crystal & symmetry & system & theory & remark & result \\
\hline
PuCl$_3$(0001) surface & P6$_3$/m & film thickness 6.2 Å & r²SCAN & doubtful & density of states within about 0.2 eV of the Fermi level 0.892 states/eV per atom; spin polarisation near the Fermi level 100 % \\
TaHfGe & P4/nmm & - & MGGAC & - & density of states within about 0.2 eV of the Fermi level 0.359 states/eV per atom \\
GaNi$_2$Y$_2$(100) surface & Immm & film thickness 8.3 Å & HSE & - & density of states within about 0.2 eV of the Fermi level 0.508 states/eV per atom \\
Ru$_2$Sc$_3$Mg(110) surface & P4/mmm & film thickness 6.8 Å & r²SCAN & - & density of states within about 0.2 eV of the Fermi level 0.910 states/eV per atom \\